Calculated properties

| Compound | Space group | System | Theory | Remark | Result |
|---|---|---|---|---|---|
| Pca2₁ HfO2 with 6.25% Yb on cation sites, compensated by vacancies on 1.56% of O sites | - | fully relaxed, one Hf30Yb2O63 SQS, uniform switching through the tetragonal P4_2/nmc structure | LDA | the same calculation in r2SCAN+rVV10 missed its lab check; the tetragonal structure is distorted; real films switch at far lower fields | intrinsic E_c from the steepest slope of the path (forward) 17.6 MV/cm; intrinsic E_c from the steepest slope of the path (backward) 13.4 MV/cm |
| sapphire (Al2O3) | - | copper dopant on an aluminum site, neutral charge state, spin moment 2 μ_B, orientationally averaged | HSE06 (partly with r2SCAN force constants) + T-matrix and Boltzmann transport | the same calculation in r2SCAN missed its lab check; leaves out scattering by the defect's spin or reorientation | number density of defects degrading the 300 K lattice thermal conductivity by 10% 9.1e+19 cm^-3 |
| Mo | Im-3m | Ti on Mo's site, 108-site supercell | r²SCAN | - | QTAIM atomic charge q(Ti) 1.21 e; minimum Ti-Mo distance 2.75 angstrom; displacement of Ti from the ideal lattice site 0.00 angstrom; coordination number of Ti 8; defect relaxation volume -0.2 Å³; average principal value of the force-dipole tensor -0.3 eV |
| adlayer of acac on Al-terminated RuAl(100) | - | 1.61 nm² cell, acac: acetylacetonate | RPBE//rev-vdW-DF2 | not checked against measurements; lies above a mixture of thinner and denser layers in rev-vdW-DF2 | coverage-dependent average formation energy per adsorbate, θ = 1.2 nm⁻², relative to CH4, H2O and H2 in the gas phase 4.65 eV; coverage-dependent average formation energy per adsorbate, θ = 1.9 nm⁻², relative to CH4, H2O and H2 in the gas phase 4.63 eV; coverage-dependent average formation energy per adsorbate, θ = 4.3 nm⁻², relative to CH4, H2O and H2 in the gas phase 6.04 eV |
| α-AlF3(01-12) decorated with a single added AlF3 unit | - | reaction AlI2* + F* + SiI4(g) → AlI3* + SiFI3(g) at the added Al atom (originally bonded to 5 F), cell area 1.92 nm² | r2SCAN+rVV10 | not checked against measurements; a state may be metastable | reaction energy of the ligand uptake step 0.04 eV |
| cubic SiC (3C, F-43m) with 6.25% of the silicon atoms replaced by gallium (3.0×10²¹ cm⁻³) | - | ordered neutral dopants, r2SCAN lattice parameters of the pristine host, site symmetry -43m | r²SCAN | not checked against measurements | interatomic distance from Ga averaged over its first nearest neighbors (1NN) 1.997 angstrom; shift of Ga away from its nominal lattice site 0.00 angstrom; mean radius R_1 of the replaced atom's first coordination shell in the dopant-free host 1.887 angstrom |
| Cu | #225 | vacancy-trapped fluorine | RPBE on rescaled r2SCAN geometries | not checked against measurements; it has a very soft mode at the vacancy, so its vibrations are rough | log10 of the vacancy concentration per host atom required to trap 50% of the F at 100 °C -27.5; log10 of the vacancy concentration per host atom required to trap 50% of the F at 400 °C -16.1; log10 of the vacancy concentration per host atom required to trap 50% of the F at 800 °C -10.9 |
| amorphous Si3N4 with surface densities of 4.3 NH2 and 4.3 NH per nm² | - | tricarbonyl(trimethylenemethane)ruthenium adsorbed on a full inhibitor layer of dichlorodimethylsilane (bound by SiMe2Cl2 + H* → SiC2H6Cl* + HCl; 2.6 per nm²), less one molecule per cell,, supercell area of 1.16 nm² | transition-state theory on ωB97M-V//r2SCAN+rVV10 | not checked against measurements; one patch of a glass that a learned potential made; the slab has a lower form; with estimated vibrations | E_a(molecular desorption, 250 °C) in the Arrhenius rate law 0.54 eV; log10[k_des,mol (s⁻¹)] at 150 °C 11.1; log10[k_des,mol (s⁻¹)] at 250 °C 12.4 |
| amorphous SiOCN with 11% H (modelled as Si40O40N18C10H14) | - | one CH4 molecule, at one cell's bottleneck, in a ring of 11 Si, 2 C, 2 N and 7 O atoms, centred 2.29 Å from the nearest atom of the undisturbed glass, closest contact H to H 1.88 Å, at the transition state | r2SCAN+rVV10 | the glass is a bond-switching model | atoms-in-molecules (AIM) net molecular charge 0.02 e; maximum intramolecular bond distance 1.091 angstrom; maximum host-atom displacement 0.22 angstrom; deformation energy of the glass 0.13 eV |
| clean W(110) | - | reaction AlMe2(OiPr) → AlC4H10O* + CH3* (AlMe2(OiPr) = isopropoxodimethylaluminium), 10 Pa gas pressure, 1.13 nm² cell | transition-state theory on optB88-vdW//r2SCAN+rVV10 | r2SCAN+rVV10 missed its lab check on sticking probabilities; an unconfirmed saddle; with estimated vibrations | common logarithm of the forward reaction rate coefficient (per second, from the adsorbed state) at 250 °C 12.8; log10(k_rev/s⁻¹) at 250 °C 9.8; log10 of the one-way (forward) rate per site in s⁻¹ at 250 °C, with no reverse reaction 4.3 |
| an O vacancy near the interface of amorphous Al2O3 on amorphous InGaZnO4 | - | 1.6 Å into the amorphous InGaZnO4 from interface 2, total charge +1, reaction: H in the O vacancy → the vacancy + H on a nearby anion | HSE06 | one path at one site in one model; the products have a lower arrangement; not checked against measurements | barrier height for the reverse reaction 0.98 eV; energy of the final state relative to the initial state 0.57 eV |
| the gas-phase dissociation MoO2Cl2(NMe3) → MoO2Cl2 + NMe3 | - | - | PBE0-D3(BJ)//ωB97X-D3(BJ) | not checked against measurements | bond dissociation energy (BDE) at 0 K 0.86 eV |
| initially bare bixbyite In2O3(111), after replacing 6.8 O per nm² by S | - | cell area 1.78 nm² | r2SCAN+rVV10 | - | vacuum-referenced VBM of the slab's upper half -6.61 eV; LUMO energy of the top half of the slab with respect to the vacuum level -4.55 eV |
| gaseous Al(acac)3 | - | name: tris(acetylacetonato)aluminium | binary-encounter-Bethe (BEB) theory on Hartree-Fock orbitals with an ωB97M-V threshold | not checked against measurements | electron-impact TICS at 70 eV 44.1 Å²; electron-impact TICS at 100 eV 43.9 Å²; electron-impact TICS at 200 eV 35.9 Å²; electron-impact TICS at 500 eV 21.6 Å²; electron-impact TICS at 1000 eV 13.2 Å² |
| baddeleyite (ZrO2) | - | pair made of a fluorine interstitial and a hydrogen interstitial, energetically preferred configuration in each charge state | DD-r2SCAN | the pair may not be bound; not checked against measurements | (0/-2) thermodynamic transition level above the valence band edge 4.76 eV; pressure coefficient of ε(0/-2) − E_V 7 meV/GPa; d[E_C − ε(0/-2)]/dP -5 meV/GPa |
| gaseous La(CF3)2⁺ | - | singlet, rearranged, cation of: bis(trifluoromethyl)lanthanum | ωB97X-D3(BJ) | - | minimum La-C distance 2.902 angstrom |
| a-InGaZnO4 (cooling rate 3 K/ps) | - | O atom (bonded to 1 Ga and 3 Zn; 3.76 Å from the defect) at interstitial H (charge -1; as a hydroxyl; nearest metals In at 2.5 Å, In at 2.5 Å, In at 2.7 Å, Zn at 2.8 Å and Zn at 2.8 Å) | r²SCAN | not checked against measurements; a learned potential made the glass; it may ionize in a larger cell; metals trap two of the electrons, and in HSE06 such forms are almost never as stable as charge +1; includes a lasting rearrangement of the glass; without the cell's charged background, about 0.2 eV higher per unit of positive charge; with the core hole its sign may differ | initial-state O 1s core-level binding energy shift relative to the O average in the defect-free film 0.11 eV; initial-state O 1s core-level shift (CLS) from the same atom's binding energy in the pristine structure 0.39 eV |
| interstitial H at the Σ11 (113)[1-10] symmetric tilt grain boundary in L12 Al3Sc | - | 1.81 solute atoms per nm² | r²SCAN | - | shortest H–Al interatomic distance 1.74 angstrom; shortest H–Sc interatomic distance 1.86 angstrom; net atomic charge of the H solute from Bader analysis -0.87 e; dilation normal to the GB plane relative to the clean GB 0.04 angstrom |
| glassy Ga2O3 | - | Ga atom (bonded to 4 O; to 5 O without the defect; 3.86 Å from the defect) at an O vacancy (charge 0; the missing O was bonded to 3 Ga; nearest metals Ga at 1.2 Å, Ga at 1.9 Å, Ga at 2.5 Å, Ga at 3.3 Å and Ga at 3.4 Å) | r²SCAN | not checked against measurements; a learned potential made the glass; includes a lasting rearrangement of the glass; with the core hole its sign may differ | initial-state Ga 1s core-level binding energy shift relative to the Ga average in the defect-free film -0.23 eV; initial-state Ga 1s core-level shift (CLS) from the same atom's binding energy in the pristine structure -0.12 eV |
| tetragonal perovskite BaTiO3 | - | tin dopant on a barium site | HSE06 | the perfect host is probably unstable at 0 K | zero-phonon line for hole capture in charge state 0 1.72 eV; reorganization energy for hole capture by the q = 0 defect 1.15 eV; mean phonon energy E_ph for capture of a hole by the 0 charge state 45 meV; lower bound on the HR factor for hole capture at charge 0 25.4; classical activation energy for non-radiative capture of a hole by the defect with charge 0 0.07 eV |
| gas-phase reaction Mg(NCO)2 → Mg(NCO) + NCO | - | - | ωB97M(2)//PBE0-D3(BJ) | not checked against measurements | bond dissociation energy at 298 K (as an enthalpy) 449.9 kJ mol⁻¹ |
| single Ta atom on unsupported 1H-phase WSe2 monolayer with a pore left by removing one W and its full shell of six Se | - | - | RPBE on r2SCAN+rVV10 geometries | the same calculation in r2SCAN+rVV10 missed its lab check; may not be converged; the empty opening is metastable | saddle-point energy for passing through, measured from the free-atom limit -8.40 eV; ΔE_TS for passing through the sheet (ref. adatom on pristine sheet) -7.21 eV |
| otherwise H-terminated Ge(001)-(2×1) | - | reaction SiH2I2(g) → SiH2I* + I* (dissociative adsorption) at the two atoms of one dimer (bare Ge and bare Ge), surface supercell of 2.56 nm² | transition-state theory on HSE06-D3(BJ)//r2SCAN+rVV10 | r2SCAN+rVV10 missed its lab check on barriers | log10 k (s⁻¹) for barrier crossing from the adsorbed state, 300 °C 10.5; log10 k (s⁻¹) for barrier crossing from the adsorbed state, 400 °C 10.7; log10 k (s⁻¹) for barrier crossing from the adsorbed state, 500 °C 10.9 |
| zircon-type HfSiO4 | - | oxygen divacancy, charge -3, spin 1/2, about C1 symmetry, nucleus: Si with 3 O at 1.71 to 1.75 Å, 2.66 Å from the atom with the most spin | PBEsol on HSE06 geometries | the isotropic part lacks core polarization | ²⁹Si a_iso 6.08 MHz; ²⁹Si dipolar hyperfine coupling T (A∥ = a_iso + 2T) -8.87 MHz |